| crystal | system | theory | ZPL of the conduction-band-to-defect transition (initial charge state 0) [eV] | reorganization energy for electron capture by the q = 0 defect [eV] | average phonon energy for electron capture in charge state 0 [meV] | lower bound on the Huang–Rhys factor S for electron capture in charge state 0 | classical electron capture barrier ΔE_b (initial charge 0) [eV] | free-to-bound emission peak (radiative electron capture, initial q = 0) [eV] |
|---|---|---|---|---|---|---|---|---|
| 2H-molybdenum diselenide | Ge_Se defect | HSE06 | 0.90 | 0.22 | 25 | 9.1 | 0.51 | 0.67 |